LiGaP2Se6 (space group P-31c, No. 163)
functional: r2SCAN+rVV10 shifted to the HSE06 gap
n(0): 2.77
ion-clamped dielectric constant: 7.67
refractive index at a wavelength of 589 nm: 3.10
static electronic birefringence: 0.443
birefringence value (Δn) at λ = 589 nm: 0.645
energy at which direct absorption first reaches 1 per micrometre: 2.31 eV

Rb2SrGeCl6 (space group P21/c, No. 14)
functional: r2SCAN+rVV10 shifted to the HSE06 gap
n(0): 1.78
ion-clamped dielectric constant: 3.15
refractive index at a wavelength of 589 nm: 1.82
static electronic birefringence: 0.007
birefringence value (Δn) at λ = 589 nm: 0.007
Vd: 25